DFT results

compound, space group, method, result
Ga₅RhZr, #123, r2SCAN meta-GGA, Bader partial charge averaged over Zr sites 1.35 e; Bader partial charge averaged over Rh sites -1.05 e; Bader partial charge averaged over Ga sites -0.06 e
InAlO2, R-3m, r2SCAN meta-GGA, K0 168 GPa